Computed values

non-crystalline Ga-Zn oxide of metal composition Ga:Zn = 1:1, Zn atom (with a share of the trapped electrons; neighbours O at 1.93, 2.08 and 2.11 Å; nearest metal Ga at 2.39 Å; 1.62 Å from the defect) at an O vacancy with one H 2.4 Å away (charge -1; as H on metal; the missing O was bonded to 1 Ga and 2 Zn; the metals nearest to the vacant site are Ga at 1.4 Å, Zn at 1.6 Å, Zn at 1.7 Å, Ga at 3.3 Å and Ga at 3.4 Å) by r2SCAN (remark: a learned potential made the glass; metals trap two of the electrons) → gain of s electrons in the atom's sphere (relative to the same atom without the defect) 0.09
antiferrodistortive strontium titanate, Tc on the Ti site (Tc_Ti), charge -1, spin 1, about C2h symmetry, nucleus: Ti with 6 O at 1.87 to 2.00 Å, 3.88 Å from the atom with the most spin, mean of 2 alike by HSE06 (remark: hardly checked against measurements for such a metal; some of the distortion may be the host's own) → isotropic ⁴⁷Ti hyperfine coupling a -0.42 MHz, axial ⁴⁷Ti hyperfine coupling b (A∥ = a + 2b) -0.54 MHz
rutile germanium dioxide (P4_2/mnm, No. 136), Ag interstitial (Ag_i) by HSE06 (remark: a lower state may be missing; less sure for a partly filled d or f shell; the host's gap may be too narrow; this method missed its lab check) → transition level above valence band (+3/+2) 0.66 eV, transition level below conduction band (+3/+2) 3.11 eV, transition level above valence band (+2/+1) 1.65 eV, transition level below conduction band (+2/+1) 2.13 eV
Pbcn TiO2 (001) slab model (α-PbO2 prototype, 6 cation layers, no substrate), Miller indices referred to a 4.5 × 5.5 × 4.9 Å cell, 2×1 surface cell, 3 H2O adsorbed per 50 Å² cell on each surface by PBEsol on r2SCAN+rVV10 geometries (remark: not checked against measurements; these methods wrongly put other TiO2 phases below rutile) → energy relative to the bulk rutile (P42/mnm) phase and free H2O at 0 K -34.4 meV per cation, energy of the crystal that it was cut from relative to the bulk rutile (P42/mnm) phase -23.0 meV per cation
α-cristobalite SiO2(101) with 4.9 single silanols per nm², reaction Al-O-H* + SiMe3(NMe2) → Al-O-SiMe3* + HNMe2 (next cycle's ligand exchange; following O-H* + AlMe3 → O-AlMe2* + CH4 and then O-AlMe2* + H2O → O-AlMe(OH)* + CH4 and then O-AlMe(OH)* + H2O → O-Al(OH)2* + CH4; the grafted Al is bonded to one O and one OH of the surface), 1.63 nm² cell by r2SCAN+rVV10 (remark: this method missed its lab check on barriers; a higher saddle may lie on the way; the barrier may be largely the molecule's release from another site; the saddle covers only a later part of the step; the saddle covers only part of the step; the starting surface has a lower form) → reverse barrier (from the adsorbed products) 1.05 eV
atomic C adsorbed on Ru/Si-terminated CsCl-type RuSi(110) precovered with 14.4 Si per nm², slab cell with a surface area of 0.97 nm² by rev-vdW-DF2 (remark: this method missed its lab check on clean surfaces; the surface itself rearranges) → formation energy (against CH4(g) and H2(g)) 1.61 eV, change in adsorption energy from the clean surface (positive if weaker) -0.57 eV
a-InGaZnO (In:Ga:Zn = 2:1:2), O atom (neighbours Ga at 1.79 Å (which has 3 O), Zn at 1.91 Å (4 O), In at 2.15 Å (5 O); 2.91 Å from the defect) at an O vacancy with one H 3.8 Å away (charge 0; as H on metal; the missing O was bonded to 2 In and 1 Zn; the metals nearest to the vacant site are Zn at 1.6 Å, Ga at 1.8 Å, Zn at 2.2 Å, Zn at 3.1 Å and In at 3.1 Å) by HSE06 on r2SCAN geometries (remark: a learned potential made the glass; this form is never the stable one in HSE06) → net s spin on the atom (in its PAW sphere) 0.005 electrons, net p spin on the atom (in its PAW sphere) 0.061 electrons
non-crystalline Ga-Zn oxide of metal composition Ga:Zn = 1:2, O atom (bonded to 1 Ga and 3 Zn; 2.95 Å from the defect) at an O vacancy holding one H (charge +1; as H on metal; the missing O was bonded to 1 Ga and 2 Zn; nearest metals Ga at 1.7 Å, Zn at 1.9 Å, Zn at 3.3 Å, Zn at 3.3 Å and Ga at 3.3 Å) by r2SCAN (remark: such values missed their lab check; a learned potential made the glass) → quadrupole coupling C_Q of ¹⁷O 2.53 MHz, field-gradient asymmetry η 0.80
Ge-O bond-breaking reaction in aqueous etching of Ge silicate by the F⁻ ion (cluster model GeF3-OSi(OH)3), 3 additional explicit water molecules, 1 M etchant, associative mechanism by ωB97M-V/C-PCM//B3LYP-D4 (remark: this method missed its lab check; no saddle was found, so a constrained structure stands in for it; in ωB97M-V/SMD it lies below a neighboring minimum, so is no barrier from that side) → Gibbs energy of the first transition state relative to the separated reactants (Ge-F forms, 25 °C) 3.8 kJ/mol
wurtzite GaN (P63mc), B on Ga's site next to Li on Ga's site, charge -2, atom: Li with 4 N at 2.01 to 2.14 Å, part of the defect by r2SCAN ΔSCF (remark: such values missed their lab check, which had only other elements) → core-level Li 1s binding-energy shift (relative to Li on Ga's site at charge -2) 0.26 eV, initial-state part of the Li 1s shift (relative to Li on Ga's site at charge -2) 0.24 eV, final-state (screening) part of the Li 1s shift (relative to Li on Ga's site at charge -2) 0.02 eV
a-InGaZnO4 at a low density of 5.24 g/cm³, Zn atom (bonded to 5 O; to 4 O without the defect; 3.97 Å from the defect) at an O vacancy with one H 3.1 Å away (charge -1; as H on metal; the missing O was bonded to 1 In, 2 Ga and 1 Zn; the metals nearest to the vacant site are Zn at 1.6 Å, In at 2.0 Å, Ga at 2.3 Å, In at 3.2 Å and Ga at 3.4 Å) by r2SCAN (remark: such values missed their lab check; a learned potential made the glass; it may ionize in a larger cell; metals trap two of the electrons, and in HSE06 such forms are almost never as stable as charge +1) → quadrupole coupling C_Q of ⁶⁷Zn 15.0 MHz, field-gradient asymmetry η 0.84
the reaction Mo(CO)6* → Mo(CO)5* + CO* on Si-terminated tetragonal MoSi2(112) precovered with 4.8 I per nm², 1.65 nm² cell by r2SCAN+rVV10//rev-vdW-DF2 (remark: the same calculation in rev-vdW-DF2 missed its lab check on clean surfaces' barriers; it binds differently on the clean surface) → energy of the transition state less that on the clean surface, both relative to the gas 0.63 eV
threefold-coordinated In atom (two P neighbors, one O neighbor, one dangling bond) near the Al2O3/In-terminated InP(001) interface, 0.4 Å into the InP from interface 2, the lower cation-terminated (001) face of InP against Al2O3, total charge 0, reaction: In• + NH3 → In-NH2 + H by r2SCAN + transition-state theory with a kT/h prefactor (remark: one path at one site in one model; the released atom ends up bonded, not free; not checked against measurements) → log10 of the zero-point-corrected reverse rate per second (at 125 °C) 4.1, log10 of the zero-point-corrected reverse rate per second (at 400 °C) 7.9
MoP (P-6m2), F trapped at a vacancy of Mo, F next to 2 Mo and 4 P, including the vacancy's formation, F taken from F2 gas, removed Mo referred to the pure element by PBEsol on rescaled r2SCAN geometries (remark: not checked against measurements) → solution energy (without zero-point energy) 1.36 eV, solution energy (with zero-point energy from r2SCAN) 1.39 eV
zinc-blende silicon carbide, Pt on the Si site (Pt_Si), 3C polytype, charge +1, spin 1/2, about C1 symmetry, nucleus: C with 3 Si at 1.86 to 1.91 Å and 1 Pt at 2.02 Å, 2.02 Å from the atom with the most spin by r2SCAN on HSE06 geometries → net spin on the atom (in its Voronoi cell) 0.113 electrons
trigonal lithium niobate, Rh on the Nb site (Rh_Nb) by r2SCAN (remark: the spin is unsure) → local moment on the Rh atom (charge +1, in its PAW sphere) 1.37 μB, local moment on the Rh atom (charge 0, in its PAW sphere) 1.08 μB, local moment on the Rh atom (charge -1, in its PAW sphere) 0.64 μB